DFT results

When a (110)-oriented surface of Y6AsN2S2 (space group C2/m, #12) (15.9 Å film) is calculated with LDA (remark: doubtful: it includes the strain energy of another functional's geometry), the surface energy γ is 1.28 J/m2.
When a (110)-oriented surface of intermetallic Ti2MoMn3 (space group P4/mmm, #123) (8.3 Å film) is calculated with PBEsol, the surface energy γ is 3.00 J/m2.
We ran r2SCAN+SOC on a (10-10)-oriented surface of Ti2InN MAX phase (7.9 Å film) (remark: doubtful: it includes the strain energy of another functional's geometry) and found that its surface energy γ is 2.30 J/m2.
We ran GAM on a (110)-oriented surface of intermetallic Sc4PdIn3 (space group P4/mmm, #123) (11.6 Å film) (remark: doubtful: it includes the strain energy of another functional's geometry) and found that its surface energy γ is 1.20 J/m2.
We ran AM05 on a (110)-oriented surface of intermetallic Zr2NbBi (space group P4/mmm, #123) (12.9 Å film) (remark: doubtful: it includes the strain energy of another functional's geometry) and found that its surface energy γ is 1.38 J/m2.
We ran PBEsol on the (100) surface of BiInSe3 (space group Pnma) (14.7 Å film) and found that its surface energy γ is 0.41 J/m2.
We ran PET-OMAD-S+D3(BJ) (machine-learned potential) on a (010)-oriented surface of Ga2AlB2P5 (space group Cm, #8) (3.5 Å film) and found that its surface energy γ is 1.13 J/m2.
When a (10-11)-oriented surface of SrAl2Ge2O8 (space group P-3, #147) (11.9 Å film) is calculated with r2SCAN+D3(BJ)-ATM, the surface energy γ is 1.29 J/m2.
We ran optB88-vdW on a (110)-oriented surface of intermetallic Ir2ZnAl (space group Fm-3m, #225) (8.5 Å film) (remark: doubtful: it includes the strain energy of another functional's geometry) and found that its surface energy γ is 2.31 J/m2.
We ran PBEsol on the (100) surface of BaAu2InBi (space group I-4m2) (7.0 Å film) and found that its surface energy γ is 0.65 J/m2.
When the (001) surface of Pt2Cu (space group Cmcm) (3.9 Å film) is calculated with PET-OMat-S (machine-learned potential), the surface energy γ is 1.83 J/m2.
When a (010)-oriented surface of Pb2Cd2S3Te (space group Cm, #8) (10.2 Å film) is calculated with GAM (remark: doubtful: it includes the strain energy of another functional's geometry), the surface energy γ is 0.15 J/m2.